Relaxed structures from a DFT study of the reaction PH2* → PH* + H* (decomposition of an adsorbed fragment; the group's H moves to a surface Ge atom that is two bonds from its site, and its P atom bonds to a surface Ge atom that is two bonds from its site) at the two atoms of one dimer (Ge-PH2 and Ge-H) on otherwise clean Ge(001)-2×1, strained by −3.0% in its plane

They can include metastable forms and reference structures, such as a clean host or a free molecule. Learned potentials proposed many of the starting structures, and made any amorphous part.

A slab (Ge112H35P), relaxed in r2SCAN+rVV10 with the first 64 atoms held:
148
Lattice="15.5209 0 0 0 15.5209 0 0 0 25" pbc="T T F"
H 1.94 0.792 6
H 5.82 0.792 6
H 9.701 0.792 6
H 13.581 0.792 6
H 1.94 3.088 6
H 5.82 3.088 6
H 9.701 3.088 6
H 13.581 3.088 6
H 1.94 4.672 6
H 5.82 4.672 6
H 9.701 4.672 6
H 13.581 4.672 6
H 1.94 6.968 6
H 5.82 6.968 6
H 9.701 6.968 6
H 13.581 6.968 6
H 1.94 8.552 6
H 5.82 8.552 6
H 9.701 8.552 6
H 13.581 8.552 6
H 1.94 10.849 6
H 5.82 10.849 6
H 9.701 10.849 6
H 13.581 10.849 6
H 1.94 12.433 6
H 5.82 12.433 6
H 9.701 12.433 6
H 13.581 12.433 6
H 1.94 14.729 6
H 5.82 14.729 6
H 9.701 14.729 6
H 13.581 14.729 6
Ge 1.94 1.94 7.026
Ge 5.82 1.94 7.026
Ge 9.701 1.94 7.026
Ge 13.581 1.94 7.026
Ge 1.94 5.82 7.026
Ge 5.82 5.82 7.026
Ge 9.701 5.82 7.026
Ge 13.581 5.82 7.026
Ge 1.94 9.701 7.026
Ge 5.82 9.701 7.026
Ge 9.701 9.701 7.026
Ge 13.581 9.701 7.026
Ge 1.94 13.581 7.026
Ge 5.82 13.581 7.026
Ge 9.701 13.581 7.026
Ge 13.581 13.581 7.026
Ge 0 1.94 8.47
Ge 3.88 1.94 8.47
Ge 7.76 1.94 8.47
Ge 11.641 1.94 8.47
Ge 0 5.82 8.47
Ge 3.88 5.82 8.47
Ge 7.76 5.82 8.47
Ge 11.641 5.82 8.47
Ge 0 9.701 8.47
Ge 3.88 9.701 8.47
Ge 7.76 9.701 8.47
Ge 11.641 9.701 8.47
Ge 0 13.581 8.47
Ge 3.88 13.581 8.47
Ge 7.76 13.581 8.47
Ge 11.641 13.581 8.47
Ge 3.918 0 9.912
Ge 7.732 0.001 9.921
Ge 11.69 0 9.914
Ge 15.493 0 9.906
Ge 3.901 3.877 9.902
Ge 7.723 3.882 9.913
Ge 11.676 3.883 9.92
Ge 15.507 3.874 9.902
Ge 3.904 7.76 9.915
Ge 7.697 7.762 9.908
Ge 11.684 7.761 9.907
Ge 15.495 7.76 9.902
Ge 3.895 11.645 9.9
Ge 7.722 11.638 9.915
Ge 11.67 11.634 9.925
Ge 15.504 11.647 9.902
Ge 9.687 7.763 11.246
Ge 1.942 0 11.273
Ge 9.719 -0.001 11.285
Ge 1.942 3.896 11.289
Ge 9.696 3.894 11.293
Ge 1.93 7.76 11.284
Ge 1.938 11.628 11.289
Ge 9.689 11.613 11.305
Ge 5.825 0.005 11.446
Ge 13.593 -0.001 11.434
Ge 5.803 3.876 11.412
Ge 13.604 3.863 11.416
Ge 13.589 7.758 11.419
Ge 5.797 11.656 11.406
Ge 13.6 11.655 11.416
Ge 5.807 7.764 11.454
Ge 1.944 1.939 12.691
Ge 9.702 1.949 12.717
Ge 1.968 5.826 12.709
Ge 9.693 5.864 12.702
Ge 9.685 9.642 12.735
Ge 1.96 9.696 12.706
Ge 1.943 13.583 12.693
Ge 9.702 13.569 12.712
Ge 5.804 1.949 12.921
Ge 13.616 1.941 12.922
Ge 5.757 5.795 12.906
Ge 13.672 5.8 12.88
Ge 5.741 9.739 12.898
Ge 13.669 9.717 12.878
Ge 5.8 13.581 12.918
Ge 13.614 13.578 12.92
Ge 11.627 5.802 14.199
Ge 11.635 9.695 14.216
Ge 0.096 1.808 14.317
Ge 11.603 1.777 14.304
Ge 3.804 2.092 14.311
Ge 7.816 2.082 14.311
Ge 7.788 5.63 14.253
Ge 3.771 5.763 14.323
Ge 0.114 5.992 14.324
Ge 0.109 9.523 14.324
Ge 3.76 9.766 14.321
Ge 7.75 9.927 14.268
Ge 3.803 13.436 14.31
Ge 7.816 13.46 14.301
Ge 0.092 13.71 14.316
Ge 11.599 13.733 14.298
Ge 2.909 0.003 15.12
Ge 8.738 0.01 15.13
Ge 1.009 3.896 15.118
Ge 1.003 11.621 15.117
Ge 10.643 3.81 15.158
Ge 10.65 11.698 15.154
Ge 8.12 7.777 15.25
Ge 11.532 7.739 15.644
Ge 3.146 7.763 15.558
Ge 3.371 3.912 15.955
Ge 8.272 3.894 15.991
Ge 0.6 7.758 16.024
Ge 3.366 11.616 15.955
Ge 8.279 11.662 15.988
Ge 0.54 15.519 15.982
Ge 11.114 15.515 15.975
H 12.727 7.725 16.619
H 3.884 7.767 16.917
P 9.604 7.705 17.001
H 9.603 9.12 17.196

A slab (Ge112H35P), relaxed in r2SCAN+rVV10 with the first 64 atoms held:
148
Lattice="15.5209 0 0 0 15.5209 0 0 0 25" pbc="T T F"
H 1.94 0.792 6
H 5.82 0.792 6
H 9.701 0.792 6
H 13.581 0.792 6
H 1.94 3.088 6
H 5.82 3.088 6
H 9.701 3.088 6
H 13.581 3.088 6
H 1.94 4.672 6
H 5.82 4.672 6
H 9.701 4.672 6
H 13.581 4.672 6
H 1.94 6.968 6
H 5.82 6.968 6
H 9.701 6.968 6
H 13.581 6.968 6
H 1.94 8.552 6
H 5.82 8.552 6
H 9.701 8.552 6
H 13.581 8.552 6
H 1.94 10.849 6
H 5.82 10.849 6
H 9.701 10.849 6
H 13.581 10.849 6
H 1.94 12.433 6
H 5.82 12.433 6
H 9.701 12.433 6
H 13.581 12.433 6
H 1.94 14.729 6
H 5.82 14.729 6
H 9.701 14.729 6
H 13.581 14.729 6
Ge 1.94 1.94 7.026
Ge 5.82 1.94 7.026
Ge 9.701 1.94 7.026
Ge 13.581 1.94 7.026
Ge 1.94 5.82 7.026
Ge 5.82 5.82 7.026
Ge 9.701 5.82 7.026
Ge 13.581 5.82 7.026
Ge 1.94 9.701 7.026
Ge 5.82 9.701 7.026
Ge 9.701 9.701 7.026
Ge 13.581 9.701 7.026
Ge 1.94 13.581 7.026
Ge 5.82 13.581 7.026
Ge 9.701 13.581 7.026
Ge 13.581 13.581 7.026
Ge 0 1.94 8.47
Ge 3.88 1.94 8.47
Ge 7.76 1.94 8.47
Ge 11.641 1.94 8.47
Ge 0 5.82 8.47
Ge 3.88 5.82 8.47
Ge 7.76 5.82 8.47
Ge 11.641 5.82 8.47
Ge 0 9.701 8.47
Ge 3.88 9.701 8.47
Ge 7.76 9.701 8.47
Ge 11.641 9.701 8.47
Ge 0 13.581 8.47
Ge 3.88 13.581 8.47
Ge 7.76 13.581 8.47
Ge 11.641 13.581 8.47
Ge 15.481 -0.001 9.92
Ge 3.903 3.884 9.923
Ge 7.714 3.883 9.922
Ge 11.631 3.887 9.926
Ge 15.457 3.88 9.921
Ge 11.714 7.742 9.892
Ge 3.93 7.753 9.908
Ge 7.749 7.759 9.897
Ge 15.508 7.762 9.915
Ge 3.888 11.646 9.9
Ge 7.709 11.644 9.892
Ge 15.478 11.642 9.911
Ge 11.688 11.659 9.887
Ge 3.936 15.517 9.926
Ge 7.747 15.517 9.914
Ge 11.654 15.511 9.946
Ge 9.742 7.703 11.223
Ge 9.702 11.701 11.202
Ge 1.948 0.007 11.273
Ge 1.917 3.881 11.276
Ge 9.663 3.906 11.323
Ge 1.964 7.765 11.282
Ge 1.925 11.64 11.281
Ge 9.679 15.497 11.348
Ge 13.538 3.881 11.444
Ge 5.845 7.73 11.413
Ge 13.602 7.755 11.435
Ge 5.793 11.662 11.402
Ge 13.574 11.651 11.427
Ge 5.811 3.891 11.46
Ge 5.863 15.517 11.453
Ge 13.576 15.513 11.46
Ge 9.856 9.713 12.463
Ge 1.941 1.943 12.707
Ge 9.711 1.946 12.716
Ge 1.923 5.822 12.7
Ge 1.973 9.703 12.715
Ge 1.923 13.588 12.694
Ge 9.642 5.858 12.754
Ge 5.799 9.705 12.848
Ge 9.665 13.525 12.774
Ge 13.598 9.706 12.924
Ge 5.852 1.94 12.954
Ge 13.55 1.937 12.963
Ge 5.856 5.835 12.986
Ge 13.554 5.823 12.956
Ge 5.836 13.56 12.956
Ge 13.525 13.566 12.975
Ge 7.965 9.698 13.871
Ge 11.54 9.854 14.197
Ge 3.822 1.794 14.309
Ge 11.523 1.888 14.323
Ge 0.064 2.071 14.308
Ge 7.865 2.129 14.333
Ge 0.058 5.672 14.318
Ge 11.505 5.826 14.284
Ge 3.799 5.95 14.296
Ge 3.855 9.554 14.33
Ge 0.087 9.83 14.303
Ge 0.053 13.428 14.306
Ge 3.797 13.711 14.291
Ge 7.847 5.785 14.438
Ge 7.804 13.386 14.442
Ge 11.502 13.48 14.355
Ge 2.898 3.87 15.129
Ge 0.985 7.75 15.134
Ge 2.906 11.631 15.125
Ge 0.972 15.506 15.124
Ge 8.823 0 15.173
Ge 10.912 7.869 15.538
Ge 10.813 3.87 15.645
Ge 8.448 8.029 15.579
Ge 8.655 11.256 15.646
Ge 11.157 15.473 15.948
Ge 0.533 3.865 15.988
Ge 3.355 7.741 15.986
Ge 0.54 11.628 15.982
Ge 11.151 11.565 16.03
Ge 3.341 15.509 15.977
Ge 8.314 3.9 16.104
H 6.452 9.692 16.722
H 11.528 7.931 16.945
H 11.631 3.904 16.953
P 7.77 9.645 17.271

A slab (Ge112H35P), relaxed in r2SCAN+rVV10 with the first 64 atoms held:
148
Lattice="15.5209 0 0 0 15.5209 0 0 0 25" pbc="T T F"
H 1.94 0.792 6
H 5.82 0.792 6
H 9.701 0.792 6
H 13.581 0.792 6
H 1.94 3.088 6
H 5.82 3.088 6
H 9.701 3.088 6
H 13.581 3.088 6
H 1.94 4.672 6
H 5.82 4.672 6
H 9.701 4.672 6
H 13.581 4.672 6
H 1.94 6.968 6
H 5.82 6.968 6
H 9.701 6.968 6
H 13.581 6.968 6
H 1.94 8.552 6
H 5.82 8.552 6
H 9.701 8.552 6
H 13.581 8.552 6
H 1.94 10.849 6
H 5.82 10.849 6
H 9.701 10.849 6
H 13.581 10.849 6
H 1.94 12.433 6
H 5.82 12.433 6
H 9.701 12.433 6
H 13.581 12.433 6
H 1.94 14.729 6
H 5.82 14.729 6
H 9.701 14.729 6
H 13.581 14.729 6
Ge 1.94 1.94 7.026
Ge 5.82 1.94 7.026
Ge 9.701 1.94 7.026
Ge 13.581 1.94 7.026
Ge 1.94 5.82 7.026
Ge 5.82 5.82 7.026
Ge 9.701 5.82 7.026
Ge 13.581 5.82 7.026
Ge 1.94 9.701 7.026
Ge 5.82 9.701 7.026
Ge 9.701 9.701 7.026
Ge 13.581 9.701 7.026
Ge 1.94 13.581 7.026
Ge 5.82 13.581 7.026
Ge 9.701 13.581 7.026
Ge 13.581 13.581 7.026
Ge 0 1.94 8.47
Ge 3.88 1.94 8.47
Ge 7.76 1.94 8.47
Ge 11.641 1.94 8.47
Ge 0 5.82 8.47
Ge 3.88 5.82 8.47
Ge 7.76 5.82 8.47
Ge 11.641 5.82 8.47
Ge 0 9.701 8.47
Ge 3.88 9.701 8.47
Ge 7.76 9.701 8.47
Ge 11.641 9.701 8.47
Ge 0 13.581 8.47
Ge 3.88 13.581 8.47
Ge 7.76 13.581 8.47
Ge 11.641 13.581 8.47
Ge 3.932 0.005 9.923
Ge 7.747 0.004 9.917
Ge 11.652 0.008 9.949
Ge 15.478 0.002 9.922
Ge 3.893 3.873 9.901
Ge 7.709 3.877 9.891
Ge 11.692 3.858 9.892
Ge 15.485 3.878 9.909
Ge 3.928 7.768 9.905
Ge 7.749 7.764 9.899
Ge 11.716 7.777 9.896
Ge 15.508 7.761 9.917
Ge 3.903 11.637 9.922
Ge 7.715 11.639 9.918
Ge 11.633 11.632 9.935
Ge 15.455 11.64 9.92
Ge 9.702 3.824 11.2
Ge 9.745 7.823 11.226
Ge 1.931 3.88 11.281
Ge 1.965 7.759 11.282
Ge 1.915 11.639 11.276
Ge 9.657 11.613 11.325
Ge 1.946 15.519 11.273
Ge 5.856 0.01 11.449
Ge 9.681 0.029 11.352
Ge 5.797 3.86 11.408
Ge 13.583 3.871 11.423
Ge 5.841 7.782 11.411
Ge 13.604 7.769 11.438
Ge 13.544 11.64 11.45
Ge 13.573 0.005 11.462
Ge 5.815 11.63 11.456
Ge 9.863 5.81 12.463
Ge 1.928 1.936 12.7
Ge 1.976 5.819 12.71
Ge 1.926 9.7 12.706
Ge 1.931 13.581 12.699
Ge 9.719 13.571 12.718
Ge 9.664 1.998 12.785
Ge 5.807 5.817 12.848
Ge 9.662 9.666 12.767
Ge 13.607 5.811 12.924
Ge 5.821 13.587 12.935
Ge 5.84 1.962 12.956
Ge 13.534 1.951 12.975
Ge 5.841 9.686 12.966
Ge 13.539 9.693 12.966
Ge 13.528 13.58 12.976
Ge 7.976 5.813 13.877
Ge 11.55 5.682 14.189
Ge 3.806 1.799 14.297
Ge 0.058 2.087 14.31
Ge 11.511 2.094 14.346
Ge 0.095 5.685 14.304
Ge 3.854 5.953 14.322
Ge 3.804 9.56 14.305
Ge 0.053 9.841 14.315
Ge 11.509 9.792 14.32
Ge 0.055 13.444 14.303
Ge 7.846 13.519 14.303
Ge 3.802 13.715 14.307
Ge 7.833 9.643 14.416
Ge 11.512 13.58 14.35
Ge 7.797 2.147 14.463
Ge 0.971 0.002 15.122
Ge 2.914 3.879 15.127
Ge 0.988 7.766 15.131
Ge 2.893 11.637 15.129
Ge 8.837 0.05 15.202
Ge 10.934 7.687 15.52
Ge 8.648 4.259 15.631
Ge 8.47 7.479 15.574
Ge 8.603 11.623 15.685
Ge 11.185 0.049 15.931
Ge 3.341 0.002 15.976
Ge 0.545 3.885 15.984
Ge 11.151 3.979 16.043
Ge 3.36 7.765 15.983
Ge 0.525 11.646 15.982
Ge 11.124 11.655 16.023
H 6.45 5.841 16.699
H 11.532 7.601 16.935
H 7.81 11.681 17.008
P 7.764 5.876 17.261

A slab (Ge112H35P), relaxed in r2SCAN+rVV10 with the first 64 atoms held:
148
Lattice="15.5209 0 0 0 15.5209 0 0 0 25" pbc="T T F"
H 1.94 0.792 6
H 5.82 0.792 6
H 9.701 0.792 6
H 13.581 0.792 6
H 1.94 3.088 6
H 5.82 3.088 6
H 9.701 3.088 6
H 13.581 3.088 6
H 1.94 4.672 6
H 5.82 4.672 6
H 9.701 4.672 6
H 13.581 4.672 6
H 1.94 6.968 6
H 5.82 6.968 6
H 9.701 6.968 6
H 13.581 6.968 6
H 1.94 8.552 6
H 5.82 8.552 6
H 9.701 8.552 6
H 13.581 8.552 6
H 1.94 10.849 6
H 5.82 10.849 6
H 9.701 10.849 6
H 13.581 10.849 6
H 1.94 12.433 6
H 5.82 12.433 6
H 9.701 12.433 6
H 13.581 12.433 6
H 1.94 14.729 6
H 5.82 14.729 6
H 9.701 14.729 6
H 13.581 14.729 6
Ge 1.94 1.94 7.026
Ge 5.82 1.94 7.026
Ge 9.701 1.94 7.026
Ge 13.581 1.94 7.026
Ge 1.94 5.82 7.026
Ge 5.82 5.82 7.026
Ge 9.701 5.82 7.026
Ge 13.581 5.82 7.026
Ge 1.94 9.701 7.026
Ge 5.82 9.701 7.026
Ge 9.701 9.701 7.026
Ge 13.581 9.701 7.026
Ge 1.94 13.581 7.026
Ge 5.82 13.581 7.026
Ge 9.701 13.581 7.026
Ge 13.581 13.581 7.026
Ge 0 1.94 8.47
Ge 3.88 1.94 8.47
Ge 7.76 1.94 8.47
Ge 11.641 1.94 8.47
Ge 0 5.82 8.47
Ge 3.88 5.82 8.47
Ge 7.76 5.82 8.47
Ge 11.641 5.82 8.47
Ge 0 9.701 8.47
Ge 3.88 9.701 8.47
Ge 7.76 9.701 8.47
Ge 11.641 9.701 8.47
Ge 0 13.581 8.47
Ge 3.88 13.581 8.47
Ge 7.76 13.581 8.47
Ge 11.641 13.581 8.47
Ge 3.931 0.004 9.923
Ge 7.74 0.001 9.914
Ge 11.661 0.008 9.937
Ge 15.483 0.002 9.913
Ge 3.888 3.872 9.897
Ge 7.715 3.877 9.902
Ge 11.686 3.86 9.889
Ge 15.474 3.877 9.913
Ge -0.001 7.763 9.906
Ge 3.931 7.77 9.903
Ge 7.746 7.765 9.899
Ge 11.724 7.778 9.886
Ge 3.905 11.637 9.919
Ge 7.709 11.639 9.926
Ge 11.631 11.632 9.924
Ge 15.459 11.641 9.916
Ge 9.708 3.814 11.225
Ge 9.75 7.811 11.214
Ge 1.944 0 11.272
Ge 9.682 0.025 11.331
Ge 1.926 3.882 11.279
Ge 1.969 7.761 11.28
Ge 1.918 11.644 11.273
Ge 9.663 11.6 11.329
Ge 5.79 3.862 11.402
Ge 13.568 3.864 11.434
Ge 5.838 7.794 11.412
Ge 13.62 7.766 11.422
Ge 13.539 11.645 11.438
Ge 5.852 0.004 11.452
Ge 13.584 0.011 11.452
Ge 5.804 11.632 11.463
Ge 9.863 5.816 12.475
Ge 1.914 1.938 12.696
Ge 1.983 5.82 12.708
Ge 1.926 9.705 12.699
Ge 1.932 13.583 12.699
Ge 9.692 13.57 12.712
Ge 9.645 1.967 12.785
Ge 5.794 5.821 12.824
Ge 9.619 9.651 12.769
Ge 5.81 1.958 12.942
Ge 13.641 5.822 12.887
Ge 13.579 9.697 12.917
Ge 5.815 13.584 12.938
Ge 13.568 13.582 12.93
Ge 13.534 1.944 12.958
Ge 5.842 9.691 12.972
Ge 7.956 5.847 13.856
Ge 11.592 5.817 14.172
Ge 3.786 1.807 14.295
Ge 11.5 1.865 14.344
Ge 0.047 2.086 14.309
Ge 0.103 5.689 14.3
Ge 3.861 5.963 14.322
Ge 3.8 9.572 14.299
Ge 11.552 9.658 14.288
Ge 0.06 9.841 14.314
Ge 0.062 13.448 14.306
Ge 7.832 13.452 14.319
Ge 3.799 13.725 14.311
Ge 11.562 13.734 14.328
Ge 7.755 2.078 14.455
Ge 7.814 9.729 14.459
Ge 0.966 0.009 15.125
Ge 2.912 3.893 15.124
Ge 0.995 7.768 15.128
Ge 2.89 11.646 15.129
Ge 10.606 11.685 15.177
Ge 8.771 15.518 15.205
Ge 10.961 3.922 15.526
Ge 8.489 4.22 15.547
Ge 8.41 7.517 15.531
Ge 10.893 7.686 15.537
Ge 3.335 0.011 15.978
Ge 11.144 0.026 15.997
Ge 0.543 3.889 15.977
Ge 3.366 7.776 15.978
Ge 0.521 11.648 15.98
Ge 8.252 11.646 16.022
H 6.468 5.832 16.799
H 11.511 7.64 16.943
H 11.526 4.026 16.952
P 7.828 5.855 17.237

A slab (Ge112H35P), relaxed in r2SCAN+rVV10 with the first 64 atoms held:
148
Lattice="15.5209 0 0 0 15.5209 0 0 0 25" pbc="T T F"
H 1.94 0.792 6
H 5.82 0.792 6
H 9.701 0.792 6
H 13.581 0.792 6
H 1.94 3.088 6
H 5.82 3.088 6
H 9.701 3.088 6
H 13.581 3.088 6
H 1.94 4.672 6
H 5.82 4.672 6
H 9.701 4.672 6
H 13.581 4.672 6
H 1.94 6.969 6
H 5.82 6.969 6
H 9.701 6.969 6
H 13.581 6.969 6
H 1.94 8.552 6
H 5.82 8.552 6
H 9.701 8.552 6
H 13.581 8.552 6
H 1.94 10.849 6
H 5.82 10.849 6
H 9.701 10.849 6
H 13.581 10.849 6
H 1.94 12.433 6
H 5.82 12.433 6
H 9.701 12.433 6
H 13.581 12.433 6
H 1.94 14.729 6
H 5.82 14.729 6
H 9.701 14.729 6
H 13.581 14.729 6
Ge 1.94 1.94 7.026
Ge 5.82 1.94 7.026
Ge 9.701 1.94 7.026
Ge 13.581 1.94 7.026
Ge 1.94 5.82 7.026
Ge 5.82 5.82 7.026
Ge 9.701 5.82 7.026
Ge 13.581 5.82 7.026
Ge 1.94 9.701 7.026
Ge 5.82 9.701 7.026
Ge 9.701 9.701 7.026
Ge 13.581 9.701 7.026
Ge 1.94 13.581 7.026
Ge 5.82 13.581 7.026
Ge 9.701 13.581 7.026
Ge 13.581 13.581 7.026
Ge 0 1.94 8.47
Ge 3.88 1.94 8.47
Ge 7.761 1.94 8.47
Ge 11.641 1.94 8.47
Ge 0 5.82 8.47
Ge 3.88 5.82 8.47
Ge 7.761 5.82 8.47
Ge 11.641 5.82 8.47
Ge 0 9.701 8.47
Ge 3.88 9.701 8.47
Ge 7.761 9.701 8.47
Ge 11.641 9.701 8.47
Ge 0 13.581 8.47
Ge 3.88 13.581 8.47
Ge 7.761 13.581 8.47
Ge 11.641 13.581 8.47
Ge 7.742 0 9.915
Ge 15.484 -0.001 9.913
Ge 3.903 3.883 9.919
Ge 7.707 3.882 9.926
Ge 11.628 3.887 9.924
Ge 15.457 3.88 9.916
Ge 11.724 7.742 9.886
Ge 3.931 7.75 9.902
Ge 7.746 7.756 9.897
Ge 15.519 7.759 9.905
Ge 3.889 11.649 9.897
Ge 7.715 11.645 9.902
Ge 15.474 11.644 9.912
Ge 11.687 11.661 9.886
Ge 3.933 15.517 9.923
Ge 11.663 15.512 9.938
Ge 9.75 7.711 11.213
Ge 9.71 11.702 11.222
Ge 1.946 0.003 11.271
Ge 1.916 3.878 11.273
Ge 9.659 3.917 11.33
Ge 1.969 7.763 11.279
Ge 1.926 11.639 11.279
Ge 9.684 15.495 11.332
Ge 13.538 3.877 11.437
Ge 5.838 7.726 11.41
Ge 13.62 7.756 11.422
Ge 5.791 11.659 11.403
Ge 13.568 11.658 11.433
Ge 5.802 3.89 11.464
Ge 5.853 15.516 11.452
Ge 13.585 15.509 11.454
Ge 9.863 9.704 12.476
Ge 1.932 1.94 12.701
Ge 9.691 1.947 12.72
Ge 1.923 5.818 12.697
Ge 1.984 9.702 12.71
Ge 1.916 13.585 12.695
Ge 9.615 5.87 12.766
Ge 5.796 9.698 12.822
Ge 9.649 13.549 12.779
Ge 5.814 1.937 12.937
Ge 13.567 1.94 12.929
Ge 13.578 5.824 12.917
Ge 13.64 9.7 12.886
Ge 5.811 13.563 12.942
Ge 5.841 5.831 12.974
Ge 13.535 13.576 12.96
Ge 7.956 9.674 13.857
Ge 11.591 9.704 14.173
Ge 3.8 1.798 14.312
Ge 11.564 1.788 14.332
Ge 0.059 2.069 14.306
Ge 7.825 2.07 14.327
Ge 0.059 5.675 14.315
Ge 11.548 5.865 14.282
Ge 3.796 5.953 14.298
Ge 3.864 9.558 14.322
Ge 0.101 9.83 14.299
Ge 0.049 13.429 14.31
Ge 3.788 13.718 14.294
Ge 11.499 13.654 14.342
Ge 7.762 13.444 14.446
Ge 7.814 5.797 14.46
Ge 2.889 3.878 15.128
Ge 0.99 7.751 15.128
Ge 2.916 11.631 15.122
Ge 0.965 15.508 15.124
Ge 8.768 0.006 15.209
Ge 10.605 3.838 15.176
Ge 10.892 7.836 15.537
Ge 8.408 8.007 15.535
Ge 8.488 11.303 15.546
Ge 10.959 11.6 15.527
Ge 0.521 3.869 15.98
Ge 8.251 3.881 16.024
Ge 3.361 7.748 15.978
Ge 0.547 11.628 15.976
Ge 3.334 15.513 15.977
Ge 11.143 15.493 15.996
H 6.468 9.691 16.806
H 11.514 7.879 16.942
H 11.523 11.498 16.954
P 7.829 9.671 17.241

A slab (Ge112H35P), relaxed in r2SCAN+rVV10 with the first 64 atoms held:
148
Lattice="15.5209 0 0 0 15.5209 0 0 0 25" pbc="T T F"
H 1.94 0.792 6
H 5.82 0.792 6
H 9.701 0.792 6
H 13.581 0.792 6
H 1.94 3.088 6
H 5.82 3.088 6
H 9.701 3.088 6
H 13.581 3.088 6
H 1.94 4.672 6
H 5.82 4.672 6
H 9.701 4.672 6
H 13.581 4.672 6
H 1.94 6.969 6
H 5.82 6.969 6
H 9.701 6.969 6
H 13.581 6.969 6
H 1.94 8.552 6
H 5.82 8.552 6
H 9.701 8.552 6
H 13.581 8.552 6
H 1.94 10.849 6
H 5.82 10.849 6
H 9.701 10.849 6
H 13.581 10.849 6
H 1.94 12.433 6
H 5.82 12.433 6
H 9.701 12.433 6
H 13.581 12.433 6
H 1.94 14.729 6
H 5.82 14.729 6
H 9.701 14.729 6
H 13.581 14.729 6
Ge 1.94 1.94 7.026
Ge 5.82 1.94 7.026
Ge 9.701 1.94 7.026
Ge 13.581 1.94 7.026
Ge 1.94 5.82 7.026
Ge 5.82 5.82 7.026
Ge 9.701 5.82 7.026
Ge 13.581 5.82 7.026
Ge 1.94 9.701 7.026
Ge 5.82 9.701 7.026
Ge 9.701 9.701 7.026
Ge 13.581 9.701 7.026
Ge 1.94 13.581 7.026
Ge 5.82 13.581 7.026
Ge 9.701 13.581 7.026
Ge 13.581 13.581 7.026
Ge 0 1.94 8.47
Ge 3.88 1.94 8.47
Ge 7.761 1.94 8.47
Ge 11.641 1.94 8.47
Ge 0 5.82 8.47
Ge 3.88 5.82 8.47
Ge 7.761 5.82 8.47
Ge 11.641 5.82 8.47
Ge 0 9.701 8.47
Ge 3.88 9.701 8.47
Ge 7.761 9.701 8.47
Ge 11.641 9.701 8.47
Ge 0 13.581 8.47
Ge 3.88 13.581 8.47
Ge 7.761 13.581 8.47
Ge 11.641 13.581 8.47
Ge 7.742 0 9.915
Ge 15.485 -0.001 9.913
Ge 3.903 3.883 9.919
Ge 7.707 3.882 9.926
Ge 11.628 3.888 9.924
Ge 15.457 3.88 9.915
Ge 3.93 7.75 9.902
Ge 11.723 7.743 9.887
Ge -0.001 7.759 9.905
Ge 7.747 7.756 9.898
Ge 3.888 11.649 9.896
Ge 7.715 11.645 9.903
Ge 15.475 11.644 9.912
Ge 11.686 11.661 9.887
Ge 3.933 15.517 9.923
Ge 11.663 15.512 9.938
Ge 9.749 7.712 11.216
Ge 9.71 11.702 11.226
Ge 1.946 0.003 11.271
Ge 1.916 3.879 11.272
Ge 9.659 3.919 11.331
Ge 1.969 7.764 11.28
Ge 1.926 11.639 11.28
Ge 9.685 15.495 11.332
Ge 13.538 3.876 11.436
Ge 5.837 7.726 11.408
Ge 13.621 7.755 11.421
Ge 5.789 11.66 11.4
Ge 13.568 11.658 11.432
Ge 5.802 3.891 11.463
Ge 5.853 15.516 11.452
Ge 13.586 15.509 11.453
Ge 9.865 9.704 12.484
Ge 1.932 1.941 12.7
Ge 9.69 1.948 12.718
Ge 1.922 5.819 12.697
Ge 1.989 9.702 12.712
Ge 1.917 13.585 12.695
Ge 9.613 5.87 12.768
Ge 5.791 9.699 12.817
Ge 9.648 13.551 12.782
Ge 5.814 1.937 12.936
Ge 13.567 1.939 12.929
Ge 13.579 5.822 12.917
Ge 13.645 9.7 12.883
Ge 5.812 13.563 12.941
Ge 5.839 5.831 12.972
Ge 13.538 13.576 12.958
Ge 7.951 9.675 13.852
Ge 11.598 9.703 14.175
Ge 3.801 1.797 14.312
Ge 11.563 1.788 14.33
Ge 0.059 2.067 14.306
Ge 7.825 2.068 14.325
Ge 0.058 5.674 14.315
Ge 11.55 5.86 14.282
Ge 3.795 5.954 14.297
Ge 3.869 9.556 14.327
Ge 0.105 9.827 14.298
Ge 0.051 13.427 14.31
Ge 3.788 13.717 14.293
Ge 11.503 13.66 14.342
Ge 7.758 13.437 14.448
Ge 7.809 5.801 14.46
Ge 2.889 3.877 15.126
Ge 0.995 7.747 15.126
Ge 2.92 11.628 15.124
Ge 0.965 15.506 15.124
Ge 8.764 0.001 15.206
Ge 10.603 3.836 15.176
Ge 10.901 7.834 15.538
Ge 8.416 8.006 15.532
Ge 8.502 11.302 15.545
Ge 10.976 11.602 15.527
Ge 0.521 3.867 15.978
Ge 8.249 3.881 16.021
Ge 3.365 7.746 15.983
Ge 0.548 11.624 15.976
Ge 3.335 15.511 15.976
Ge 11.14 15.496 15.996
H 11.51 7.879 16.949
H 11.526 11.499 16.96
P 7.576 9.681 17.069
H 8.584 9.666 18.075
